Simulation summary

Within r2SCAN+rVV10, one H2 molecule in a-Si:H with 10 at.% H (H<sub>12</sub>Si<sub>108</sub> model) (at one cell's bottleneck, in a ring of 8 Si atoms, centred 1.19 Å from the nearest atom of the undisturbed glass, closest contact H to H 1.62 Å, at the transition state) (remark: a learned potential made the glass; for the intact gas, which may also react with the glass) is found to have a harmonic wavenumber of the guest with the glass held still (highest mode) of 3940 cm-1, a harmonic wavenumber of the guest with the glass held still (2nd highest mode) of 880 cm-1, a harmonic wavenumber of the guest with the glass held still (3rd highest mode) of 640 cm-1, a harmonic wavenumber of the guest with the glass held still (4th highest mode) of 350 cm-1 and a harmonic wavenumber of the guest with the glass held still (5th highest mode) of 280 cm-1. One Kr atom in amorphous phase of Si<sub>2</sub>N<sub>2</sub>O (at one cell's lowest site, centred 3.21 Å from the nearest atom of the undisturbed glass, closest contact Kr to O 3.26 Å, at rest) was studied in r2SCAN+rVV10 (remark: a learned potential made the glass), where its harmonic wavenumber of the guest with the glass held still (highest mode) equals 90 cm-1, its harmonic wavenumber of the guest with the glass held still (2nd highest mode) equals 60 cm-1 and its harmonic wavenumber of the guest with the glass held still (3rd highest mode) equals 40 cm-1. One HCl molecule in a-SiC:H with 42 at.% H (modeled as Si<sub>40</sub>C<sub>44</sub>H<sub>60</sub>) (at one cell's lowest site, centred 2.29 Å from the nearest atom of the undisturbed glass, closest contact H to C 1.70 Å, at rest) was studied in r2SCAN+rVV10 (remark: the glass is a bond-switching model; for the intact gas, which may also react with the glass), where its harmonic wavenumber of the guest with the glass held still (highest mode) equals 2000 cm-1, its harmonic wavenumber of the guest with the glass held still (2nd highest mode) equals 720 cm-1, its harmonic wavenumber of the guest with the glass held still (3rd highest mode) equals 620 cm-1, its harmonic wavenumber of the guest with the glass held still (4th highest mode) equals 210 cm-1, its harmonic wavenumber of the guest with the glass held still (5th highest mode) equals 110 cm-1 and its harmonic wavenumber of the guest with the glass held still (6th highest mode) equals 50 cm-1. One NH3 molecule in CH<sub>2</sub>-bridged OSG (SiCOH) with CH<sub>2</sub> at 25% of the bridging sites (modeled as Si<sub>32</sub>C<sub>16</sub>O<sub>48</sub>H<sub>32</sub>) (at one cell's bottleneck, centred 1.92 Å from the nearest atom of the undisturbed glass, closest contact H to H 1.93 Å, at the transition state) was studied in r2SCAN+rVV10 (remark: the glass is a bond-switching model; a lower path may be missing; the top is approximate, as no saddle converged), where its harmonic wavenumber of the guest with the glass held still (7th highest mode) equals 740 cm-1, its harmonic wavenumber of the guest with the glass held still (8th highest mode) equals 720 cm-1, its harmonic wavenumber of the guest with the glass held still (9th highest mode) equals 360 cm-1, its harmonic wavenumber of the guest with the glass held still (10th highest mode) equals 270 cm-1 and its harmonic wavenumber of the guest with the glass held still (11th highest mode) equals 240 cm-1. One H2O molecule in amorphous Ga2O3 (at one cell's bottleneck, centred 1.86 Å from the nearest atom of the undisturbed glass, closest contact H to O 1.37 Å, at the transition state) was studied in r2SCAN+rVV10 (remark: a learned potential made the glass; for the intact gas, which may also react with the glass; the gas reacts beyond the saddle; one of the path's saddles is unconfirmed, so the barrier may be too low), where its harmonic wavenumber of the guest with the glass held still (highest mode) equals 3350 cm-1, its harmonic wavenumber of the guest with the glass held still (2nd highest mode) equals 2420 cm-1, its harmonic wavenumber of the guest with the glass held still (3rd highest mode) equals 1700 cm-1, its harmonic wavenumber of the guest with the glass held still (4th highest mode) equals 1170 cm-1, its harmonic wavenumber of the guest with the glass held still (5th highest mode) equals 950 cm-1 and its harmonic wavenumber of the guest with the glass held still (6th highest mode) equals 740 cm-1. Within r2SCAN+rVV10, one NH3 molecule in amorphous SiO<sub>2</sub> network averaging 1/6 OH group per Si atom (model stoichiometry Si<sub>36</sub>O<sub>75</sub>H<sub>6</sub>) (at one cell's bottleneck, in a ring of 10 Si and 10 O atoms, centred 2.21 Å from the nearest atom of the undisturbed glass, closest contact H to O 2.02 Å, at the transition state) (remark: the glass is a bond-switching model; a lower path may be missing) is found to have a harmonic wavenumber of the guest with the glass held still (7th highest mode) of 470 cm-1, a harmonic wavenumber of the guest with the glass held still (8th highest mode) of 460 cm-1, a harmonic wavenumber of the guest with the glass held still (9th highest mode) of 320 cm-1, a harmonic wavenumber of the guest with the glass held still (10th highest mode) of 260 cm-1 and a harmonic wavenumber of the guest with the glass held still (11th highest mode) of 200 cm-1. Within r2SCAN+rVV10, one NH3 molecule in SiO<sub>2</sub> (amorphous, ordinary density, from bond switching) (at one cell's lowest site, centred 2.11 Å from the nearest atom of the undisturbed glass, closest contact N to Si 1.90 Å, at rest) (remark: the glass is a bond-switching model) is found to have a harmonic wavenumber of the guest with the glass held still (highest mode) of 3510 cm-1, a harmonic wavenumber of the guest with the glass held still (2nd highest mode) of 3480 cm-1, a harmonic wavenumber of the guest with the glass held still (3rd highest mode) of 3410 cm-1, a harmonic wavenumber of the guest with the glass held still (4th highest mode) of 1610 cm-1, a harmonic wavenumber of the guest with the glass held still (5th highest mode) of 1590 cm-1 and a harmonic wavenumber of the guest with the glass held still (6th highest mode) of 1370 cm-1. Within r2SCAN+rVV10, one CO2 molecule in amorphous Si<sub>36</sub>N<sub>22</sub>C<sub>28</sub>H<sub>54</sub> (SiCN:H, [H] = 39 at.%) (at one cell's lowest site, centred 2.51 Å from the nearest atom of the undisturbed glass, closest contact O to H 2.20 Å, at rest) (remark: the glass is a bond-switching model; for the intact gas, which may also react with the glass) is found to have a harmonic wavenumber of the guest with the glass held still (7th highest mode) of 60 cm-1, a harmonic wavenumber of the guest with the glass held still (8th highest mode) of 50 cm-1 and a harmonic wavenumber of the guest with the glass held still (9th highest mode) of 50 cm-1. One H2O molecule in low-k organosilicate glass (SiCOH) with a 2:3 CH3:Si ratio (Si<sub>27</sub>C<sub>18</sub>O<sub>45</sub>H<sub>54</sub> supercell) (at one cell's lowest site, centred 2.92 Å from the nearest atom of the undisturbed glass, closest contact H to O 2.07 Å, at rest) was studied in r2SCAN+rVV10 (remark: the glass is a bond-switching model), where its harmonic wavenumber of the guest with the glass held still (7th highest mode) equals 130 cm-1, its harmonic wavenumber of the guest with the glass held still (8th highest mode) equals 130 cm-1 and its harmonic wavenumber of the guest with the glass held still (9th highest mode) equals 80 cm-1. One Ar atom in amorphous Si<sub>46</sub>N<sub>32</sub>C<sub>26</sub>H<sub>28</sub> (SiCN:H, [H] = 21 at.%) (at one cell's lowest site, centred 2.35 Å from the nearest atom of the undisturbed glass, closest contact Ar to H 2.39 Å, at rest) was studied in r2SCAN+rVV10 (remark: the glass is a bond-switching model), where its harmonic wavenumber of the guest with the glass held still (highest mode) equals 100 cm-1, its harmonic wavenumber of the guest with the glass held still (2nd highest mode) equals 50 cm-1 and its harmonic wavenumber of the guest with the glass held still (3rd highest mode) equals 30 cm-1. One NH3 molecule in amorphous SiBCN containing 8 atomic percent hydrogen (modeled as Si<sub>28</sub>B<sub>24</sub>N<sub>54</sub>C<sub>8</sub>H<sub>10</sub>) (at one cell's bottleneck, in a ring of 6 Si, 3 B, 2 C and 7 N atoms, centred 1.44 Å from the nearest atom of the undisturbed glass, closest contact N to H 1.99 Å, at the transition state) was studied in r2SCAN+rVV10 (remark: the glass is a bond-switching model; for the intact gas, which may also react with the glass), where its harmonic wavenumber of the guest with the glass held still (7th highest mode) equals 650 cm-1, its harmonic wavenumber of the guest with the glass held still (8th highest mode) equals 460 cm-1, its harmonic wavenumber of the guest with the glass held still (9th highest mode) equals 390 cm-1, its harmonic wavenumber of the guest with the glass held still (10th highest mode) equals 280 cm-1 and its harmonic wavenumber of the guest with the glass held still (11th highest mode) equals 200 cm-1. Within r2SCAN+rVV10, one He atom in amorphous phase of HfSiO<sub>4</sub> (at one cell's bottleneck, in a ring of 4 Hf, 2 Si and 6 O atoms, centred 2 Å from the nearest atom of the undisturbed glass, closest contact He to O 2.29 Å, at the transition state) (remark: a learned potential made the glass) is found to have a harmonic wavenumber of the guest with the glass held still (highest mode) of 490 cm-1 and a harmonic wavenumber of the guest with the glass held still (2nd highest mode) of 240 cm-1.